First-principles data

RPBE predicts that Hf_Sc in ScTaB4 in No. 47 (substituted fraction x = 1/4) (remark: doubtful: it includes the strain energy of another functional's geometry) has a substitution energy E_sub of 0.1 eV.
DFT (r2SCAN) gives Ga3Ge2(10-11) in No. 166 (slab thickness = 10.5 Å) (remark: doubtful: it includes the strain energy of another functional's geometry) an E_surf of 0.1 J/m².
rev-vdW-DF2 predicts that a 2D sheet of rhombohedral BN (2 monolayers) (remark: doubtful) has an electron affinity of 1.4 eV. Experimentally, BN (cubic, F-43m) has an electron affinity of -0.3 eV.
optB88-vdW predicts that V_O[0] (site 1 of 6) in Ba2SrTi3O9 in No. 25 (30-atom host supercell) (remark: doubtful: the moment doesn't fit the electron count, so bands are partly filled on this k-mesh) has a cell spin magnetic moment of 1.533 μB and a maximum local spin moment of 0.381 μB.
DFT (PBE) predicts that hcp Sr has an average DOS within approximately ±0.2 eV of the Fermi level of 1.372 states/eV per atom and a mean Fermi velocity ⟨vF⟩ of 2.497 10⁵ m/s.
DFT (PBEsol) gives the (001) surface of monoclinic InGaO3 in C2/m (11.8 Å film) an electron affinity of 6.0 eV.
PET-OMat-S+D3(BJ) (machine-learned potential) predicts that BiSb3Se3Te3 in No. 6 has a bulk modulus K of 36 GPa.
DFT (PBE) predicts that V_Se[0] (next to 3 Cr) in WCrSe4 in No. 187 (24-atom host supercell) has a cell spin magnetic moment of 10 μB and a maximum local spin moment of 3.116 μB.
DFT (PBE) predicts that GaAl3As2SbP in Pm has a computed maximum bandgap in the neighbourhood of the Fermi energy of 0.664 eV and a computed HOMO-LUMO gap of 0.664 eV.
r2SCAN+D4 gives Al_Zn (next to 1 Se and 3 Te) in CdZnSeTe in No. 8 (8.33% Al doping) a computed maximum bandgap in the neighbourhood of the Fermi energy of 0.714 eV and a computed HOMO-LUMO gap of 0.000 eV.
LAK gives Zn_In (site 1 of 4) in Au2In2SnSb in No. 25 (substituted fraction x = 1/8) (remark: doubtful: it includes the strain energy of another functional's geometry) a substitution energy E_sub of 0.1 eV.
PET-OMat-S (machine-learned potential) predicts that a sheet of HAlO2 has an average in-plane Young's modulus of the sheet of 175.2 N/m.